Computed values

Crystal, Space group, Method, Remark, Result
Ni7O8, Fm-3m, PBE+U, -, density 5.96 g/cm³
Hg2PCl2, C2/m, r²SCAN+rVV10, -, density 7.09 g/cm³; energy above competing phases -30 meV/atom; cohesive energy 2.16 eV/atom
BiCoO4, I4_1md, r²SCAN+U, -, volume 11.8 Å³ per atom
RbAgSe, P6_3/mmc, r²SCAN, -, theoretical band gap 0.56 eV
LiSr2MnN4, Cmc2_1, r²SCAN, -, energy of formation -0.73 eV per atom
AuAsO3, C2/m, HSE, -, theoretical band gap 0.37 eV
FeBe5, F-43m, GGA-PBE, -, bulk modulus 140 GPa
PtZr4GeTe4, P2/m, GGA-PBE, -, energy of formation -0.80 eV per atom
NaZrAsS, R3m, HSE, -, theoretical least direct gap 1.62 eV; density 4.20 g/cm³; energy above competing phases 62 meV/atom
Ba2BiSbO6, R-3, G0W0 with spin-orbit coupling, -, theoretical band gap 2.95 eV
Ca2ZrBr6, P21/m, r²SCAN+rVV10, the magnetic order is undecided, largest atomic moment 0.21 μB; magnetisation 0.00 T; lead of parallel spins over the best other order -1 meV per magnetic atom
Sr12(O2)13, P-1, r²SCAN, -, density 4.38 g/cm³
EuIr2BeSi, I4mm, GGA-PBE, -, shear modulus 70 GPa; Young's modulus 170 GPa
perovskite europium manganite, -, GGA-PBE, -, energy of formation -2.40 eV per atom
MgO2H2, I4_1/amd, vdW-DF-cx, -, theoretical band gap 5.35 eV
SrCu2O2, I4_1/amd, r²SCAN, -, bulk modulus 83 GPa